At the HSEsol level, SnSiO4 (Cmmm) (-1.2% biaxial strain in the (010) plane) shows a calculated lowest direct bandgap of 4.296 eV.
According to PBE+D3(BJ), Zr3STe5 (P3m1) (-3% biaxial strain in the (0001) plane) has a lattice parameter a of 3.719 angstrom, a c of 19.65 angstrom, a mass density of 6.658 g/cm³, an avg. NN distance rNN of 2.797 angstrom, a shortest bond length from S to its first coordination sphere of 2.542 angstrom and a longest S bond length in the first coordination shell of 2.542 angstrom.